Simulation summary

Compound & Space group & System & Method & Remark & Result \\
\hline
baddeleyite-type HfO2 & - & point defect C(i), spin-polarized, total moment 1 μB at charge state -3 and 0 μB at charge state -4, not the lowest-energy structure but a metastable one at charge state -4 & r²SCAN & one charge is never the lowest (negative U); the same atoms are lower as another defect; the host also self-traps holes; from an extrapolated curve; such barriers missed their lab check, and real ones can be far lower & classical thermal barrier for hole capture from the 1D configuration-coordinate model, starting charge state -4 1.66 eV \\
alpha-quartz SiO2 & P3221, #154 & point defect Br(O), total magnetic moment 1 μB for q = 0 and 0 μB for q = -1 & r²SCAN & such barriers missed their lab check, and real ones can be far lower & electron capture barrier E_b (classical, CCD, initial charge state q = 0) 0.00 eV; Marcus barrier for electron capture in charge state 0 0.02 eV; classical thermal barrier for hole capture from the 1D configuration-coordinate model, starting charge state -1 1.49 eV; Marcus barrier for hole capture in charge state -1 0.90 eV \\
β-Si3N4 & P63/m, #176 & point defect Rh(Si), total magnetic moment 1 μB for q = 0 and 2 μB for q = -1 & HSE & from an extrapolated curve; such barriers missed their lab check, and real ones can be far lower & classical thermal barrier for hole capture from the 1D configuration-coordinate model, starting charge state -1 0.89 eV \\
wurtzite GaN & P63mc, #186 & point defect N(i), total magnetic moment 1 μB for q = 0 and 0 μB for q = -1 & HISS & such barriers missed their lab check, and real ones can be far lower & electron capture barrier E_b (classical, CCD, initial charge state q = 0) 0.02 eV; Marcus barrier for electron capture in charge state 0 0.02 eV; classical thermal barrier for hole capture from the 1D configuration-coordinate model, starting charge state -1 1.78 eV; Marcus barrier for hole capture in charge state -1 1.60 eV \\
diamond-cubic Ge & Fd-3m & Cu on Ge's site, net spin 1 μB at charge -2 and 0 μB at charge -3 & HSE & such barriers missed their lab check, and real ones can be far lower & electron capture barrier E_b (classical, CCD, initial charge state q = -2) 0.03 eV; Marcus barrier for electron capture in charge state -2 0.03 eV; Marcus barrier for hole capture in charge state -3 0.82 eV \\
beta-Ga2O3 & C2/m & interstitial Ga, net spin 1 μB at charge +2 and 0 μB at charge +1 & HSE & one charge is never the lowest (negative U); from an extrapolated curve; such barriers missed their lab check, and real ones can be far lower & electron capture barrier E_b (classical, CCD, initial charge state q = +2) 0.02 eV; Marcus barrier for electron capture in charge state +2 0.04 eV \\
zinc-blende SiGe & F-43m, #216 & point defect Pt(Si), ordered compound, not a random alloy, M_tot(q = -1) = 1 μB, M_tot(q = -2) = 0 μB & HISS & the same atoms are lower as another defect; the spin is unsure; from an extrapolated curve; such barriers missed their lab check, and real ones can be far lower & classical thermal barrier for hole capture from the 1D configuration-coordinate model, starting charge state -2 1.65 eV \\
InGaZnO4 & P2/m & Cr on Ga's site, with its cations ordered, net spin 2 μB at charge +1 and 3 μB at charge 0 & r²SCAN & such barriers missed their lab check, and real ones can be far lower & electron capture barrier E_b (classical, CCD, initial charge state q = +1) 0.14 eV \\
hafnium zirconium oxide (HfZrO4) & Pc, #7 & point defect Pt(Hf), spin-polarized, total moment 0 μB at charge state -2 and 1 μB at charge state -3, not the lowest-energy structure but a metastable one at charge state -2 & HISS & it has rearranged away from the named sites; one charge is never the lowest (negative U); the host also self-traps holes; such barriers missed their lab check, and real ones can be far lower & classical thermal barrier for hole capture from the 1D configuration-coordinate model, starting charge state -3 2.44 eV; Marcus barrier for hole capture in charge state -3 1.12 eV \\
4H-SiC & P63mc, #186 & point defect W(Si), Si(k) site, total magnetization 0 μ_B (q = +2) and 1 μ_B (q = +1) & HISS & such barriers missed their lab check, and real ones can be far lower & classical thermal barrier for hole capture from the 1D configuration-coordinate model, starting charge state +1 0.41 eV; Marcus barrier for hole capture in charge state +1 0.41 eV \\
zincite (ZnO) & - & point defect Ag(Zn), total magnetic moment 1 μB for q = 0 and 0 μB for q = -1 & HSE & such barriers missed their lab check, and real ones can be far lower & electron capture barrier E_b (classical, CCD, initial charge state q = 0) 0.11 eV; Marcus barrier for electron capture in charge state 0 0.15 eV; Marcus barrier for hole capture in charge state -1 0.05 eV \\
w-AlN & - & point defect Si(N), total magnetic moment 1 μB for q = 0 and 0 μB for q = -1 & HISS & such barriers missed their lab check, and real ones can be far lower & electron capture barrier E_b (classical, CCD, initial charge state q = 0) 2.05 eV; Marcus barrier for electron capture in charge state 0 2.03 eV; Marcus barrier for hole capture in charge state -1 2.40 eV \\
ZB GaAs & - & point defect V(Ga), total magnetic moment 2 μB for q = -1 and 1 μB for q = -2 & HISS & from an extrapolated curve; such barriers missed their lab check, and real ones can be far lower & electron capture barrier E_b (classical, CCD, initial charge state q = -1) 0.47 eV \\
alpha-Al2O3 & - & point defect C(i), spin-polarized, total moment 0 μB at charge state +4 and 1 μB at charge state +3, not the lowest-energy structure but a metastable one at charge state +3 & r²SCAN & the same atoms are lower as another defect; an unsure charge correction; one vibration describes it poorly; from an extrapolated curve; such barriers missed their lab check, and real ones can be far lower & electron capture barrier E_b (classical, CCD, initial charge state q = +4) 0.00 eV \\
diamond cubic Si & Fd-3m & vacancy of Si next to a vacancy of Si, net spin 1 μB at charge -1 and 0 μB at charge -2 & HSE & the spin is unsure; may be a broken-symmetry spin state; the carrier changes its orbital on the way; such barriers missed their lab check, and real ones can be far lower & electron capture barrier E_b (classical, CCD, initial charge state q = -1) 0.00 eV; Marcus barrier for electron capture in charge state -1 0.00 eV; Marcus barrier for hole capture in charge state -2 0.80 eV \\
ZB InP & - & point defect Au(In), total magnetic moment 2 μB for q = 0 and 1 μB for q = -1 & HISS & the spin is unsure; from an extrapolated curve; such barriers missed their lab check, and real ones can be far lower & electron capture barrier E_b (classical, CCD, initial charge state q = 0) 1.40 eV; classical thermal barrier for hole capture from the 1D configuration-coordinate model, starting charge state -1 0.27 eV \\